Formula	Functional	Nearest Mo neighbor distance at the minimum-energy binding site [angstrom]	Height h at the preferred adsorption site, above the top atom of the clean surface [angstrom]	Atoms-in-molecules (AIM) charge at the lowest-energy site [e]	Absolute Hirshfeld spin moment of the adatom at its most stable site [μB]
a single Ag adatom on Mo(110) under 3% of biaxial tension	r2SCAN+rVV10	2.73	2.14	-0.28	0.00